First-principles data

orthorhombic Cu1 Hf1 In1 Se3 (space group Cmcm, #63) by r2SCAN meta-GGA -> calculated VBM–CBM gap 0.7 eV
In2N (space group R-3m) by r2SCAN-L -> calculated VBM–CBM gap 0.0 eV